[PBEsol on HSE06 geometries] monoclinic HfO2, Y-Ta pair (Y_Hf–Ta_Hf), -1 charge state, S = 1/2, symmetry close to C1: net unpaired spin on all hafnium atoms combined = 0.16 electrons, net unpaired spin on all oxygen atoms combined = 0.30 electrons, net unpaired spin on all tantalum atoms combined = 0.55 electrons, net unpaired spin on all yttrium atoms combined = 0.00 electrons
[DD-PBE0 on HSE06 geometries] ordered Hf0.5Zr0.5O2 in Pc, Y-W pair (Y_Zr–W_Hf), polar orthorhombic phase, Hf and Zr on alternating (001) planes, -1 charge state, spin S = 1, ≈C1 symmetry: net unpaired spin on all hafnium atoms combined = 0.03 electrons, net unpaired spin on all oxygen atoms combined = 0.42 electrons, net unpaired spin on all tungsten atoms combined = 1.50 electrons, net unpaired spin on all yttrium atoms combined = 0.00 electrons, net unpaired spin on all zirconium atoms combined = 0.05 electrons
[PBEsol on HSE06 geometries] hafnon (HfSiO4), Y atom occupying a Hf lattice site (Y_Hf), 0 charge state, S = 1/2, symmetry close to C1 (remark: the defect's images may have set the spin's place): net unpaired spin on all hafnium atoms combined = -0.02 electrons, net unpaired spin on all oxygen atoms combined = 1.02 electrons, net unpaired spin on all silicon atoms combined = -0.01 electrons, net unpaired spin on all yttrium atoms combined = 0.00 electrons
[PBEsol on HSE06 geometries] cubic In2O3, Zn-Hf pair (Zn_In–Hf_In), S = 1/2 center of charge +1 and roughly C1 symmetry, on one In site coordinated by 6 O at 2.19 Å on average and another by 6 O at 2.19 Å on average (remark: a lower, rearranged state exists): net unpaired spin on all hafnium atoms combined = 0.00 electrons, net unpaired spin on all indium atoms combined = -0.01 electrons, net unpaired spin on all oxygen atoms combined = 0.95 electrons, net unpaired spin on all zinc atoms combined = 0.06 electrons
[r2SCAN on HSE06 geometries] quartz (SiO2) in P3221, S-Hf pair (S_O–Hf_Si), +3 charge state, S = 1/2, symmetry close to C1: net unpaired spin on all hafnium atoms combined = 0.00 electrons, net unpaired spin on all oxygen atoms combined = 0.29 electrons, net unpaired spin on all sulfur atoms combined = 0.70 electrons, net unpaired spin on all silicon atoms combined = 0.00 electrons